First-principles data

We ran PBEsol on Ag5 Cl2 P1 S4 (Amm2) and found that its computed min. direct gap is 1.583 eV.
We ran RPBE on PtCu (P3m1) and found that its average DOS within approximately ±0.2 eV of the Fermi level is 0.536 states/eV per atom.